{"formula": "monoclinic Sb3AlPAs3", "sg": "Pm, no. 6", "case": "lattice fixed to that of In3AlPAs3", "xc": "PBEsol", "average nearest-neighbour interatomic distance [angstrom]": 2.561, "mean bond length between the Sb site and its 4 nearest neighbours [angstrom]": 2.749}